Simulation summary

compound	symmetry	functional	mass per unit volume [g cm⁻³]	average nearest-neighbour interatomic distance [Å]	a [Å]	b [Å]	length of lattice vector c [Å]	average of the 8 shortest interatomic distances from the Ti site [Å]
WTi	Imma	PBE	11.79	2.702	3.194	4.518	9.042	2.801